SrLaAg$_{10}$ (Pmmm, #47)
functional: r2SCAN
unscreened plasma energy of free electrons: 4.63 eV
least unscreened plasma energy over polarisations: 3.42 eV
lowest plasmon: 7.94 eV
plasmonic quality −ε1/ε2 at 633 nm: 1.2
sunlight absorbed by an opaque piece: 26 %
daylight through a 10 nm film: 44 %

PaFeSi (Cmcm, #63)
functional: r2SCAN
unscreened plasma energy of free electrons: 3.47 eV
least unscreened plasma energy over polarisations: 3.06 eV
lowest plasmon: 17.61 eV
sunlight absorbed by an opaque piece: 43 %
daylight through a 10 nm film: 18 %
width of hyperbolic range: 0.00 eV